Al3InP4 (space group P-43m), substitutional manganese on the indium site (Mn_In), an ordered alloy
functional: r²SCAN
unpaired electrons (charge +1): 3
unpaired electrons (charge 0): 4
unpaired electrons (charge -1): 5
local moment on the Mn atom (charge +1, in its PAW sphere): 3.45 μB
local moment on the Mn atom (charge 0, in its PAW sphere): 3.82 μB
local moment on the Mn atom (charge -1, in its PAW sphere): 4.20 μB

alpha-Al2O3 (space group R-3c), substitutional sulfur on the oxygen site (S_O)
functional: r²SCAN
unpaired electrons (charge +5): 1
local moment on the S atom (charge +5, in its PAW sphere): 0.41 μB

luzonite AlGa3As4 (space group P-43m), substitutional silicon on the arsenic site (Si_As), an ordered alloy
functional: r²SCAN
unpaired electrons (charge 0): 1
unpaired electrons (charge -1): 0.0
local moment on the Si atom (charge 0, in its PAW sphere): 0.10 μB

Al3GaP4 (space group P-43m), substitutional rhodium on the aluminum site (Rh_Al), an ordered alloy
functional: r²SCAN
remark: the spin is unsure
unpaired electrons (charge +2): 0.0
unpaired electrons (charge +1): 1
unpaired electrons (charge -1): 3
local moment on the Rh atom (charge +1, in its PAW sphere): 0.38 μB
local moment on the Rh atom (charge -1, in its PAW sphere): 1.35 μB

alpha-quartz SiO2 (space group P3221), interstitial Cr
functional: r²SCAN
remark: a lower state may be missing; the guest may have taken a host atom's site
unpaired electrons (charge -2): 4
local moment on the Cr atom (charge -2, in its PAW sphere): 3.23 μB

cubic TiSrO3, interstitial molybdenum atom (Mo_i)
functional: r²SCAN
remark: the spin is unsure; a lower state may be missing
unpaired electrons (charge +4): 2

α-AlF3 (space group R-3c), C on Al's site
functional: r²SCAN
remark: the spin is unsure
unpaired electrons (charge -4): 1